Calculated properties

We ran r²SCAN+rVV10 on BaGdCuSe2S in Cmcm and found that its nearest neighbours (Cu–S) is 2.41 Å, its nearest neighbours (Cu–Se) is 2.46 Å, its nearest neighbours (Gd–S) is 2.74 Å and its nearest neighbours (Ba–S) is 3.16 Å.
We ran r²SCAN on TiNb2Te4 in C2/m and found that its states at the Fermi level per eV per atom of its element (Ti 3d) is 1.29, its states at the Fermi level per eV per atom of its element (Nb 4d) is 0.66, its states at the Fermi level per eV per atom of its element (Te 5s) is 0.006 and its states at the Fermi level per eV per atom of its element (Te 5p) is 0.13.
We ran r²SCAN on Y$_{2}$Pt$_{4}$GeSi$_{3}$ in P$\bar{4}$m2, tetragonal and found that its states at Fermi level with spin-orbit coupling is 0.43 per eV per atom.
We ran r²SCAN+U on PrNiO3 in R-3c and found that its site moments without 4f moments (Ni) is 1.18 μB and its site moments without 4f moments (O) is -0.08 μB.
When Ba2Pt2Sn in Immm is calculated with r²SCAN, the resistivity times mean free path along worst axis is 77.4 ×10⁻¹⁶ Ω m².
We ran r²SCAN on Y$_{3}$V$_{2}$N$_{6}$ in I4/mmm, tetragonal and found that its absorption of a small sphere in water (400 to 700 nm) is 10 μm²/μm³ and its absorption of a small sphere in water (700 to 1350 nm) is 5.9 μm²/μm³.
We ran r²SCAN+U on RaSr2CoO5 in I4/mcm and found that its field gradient Vzz (Co) is -2.66 ×10²¹ V/m², its field gradient's asymmetry (Co) is 0.00, its quadrupole coupling size (Co) is 27.1 MHz and its highest NQR line (Co) is 5.80 MHz.
When SrCr2F6 in C2/m is calculated with r²SCAN+U, the net moment is 0.0 μB per atom.
When BiScSe3 in P21/m is calculated with r²SCAN+rVV10, the elastic constant (C44) is 18.6 GPa, the elastic constant (C55) is 14.3 GPa, the elastic constant (C66) is 22.5 GPa, the elastic constant (C15) is 5.8 GPa, the elastic constant (C25) is 4.2 GPa and the elastic constant (C35) is 14.5 GPa.
When HfTaFe in I4mm, tetragonal is calculated with r²SCAN, the states at Fermi level with spin-orbit coupling is 0.70 per eV per atom and the cohesive energy with spin-orbit coupling is 6.09 eV/atom.
We ran r²SCAN on Tutton salt Tl$_{2}$Mg(SO$_{4}$)$_{2}$·6H$_{2}$O and found that its electron mass (at 4° from a) is 0.68 m_e, its electron mass (at 4° from the normal to the ab plane) is 0.95 m_e and its electron mass (along b) is 2.1 m_e.
When Ca2Ga5Al3 in P-4m2 is calculated with r²SCAN, the reflectance (450 nm) is 65 %, the reflectance (550 nm) is 62 %, the reflectance (633 nm) is 61 % and the reflectance (650 nm) is 60 %.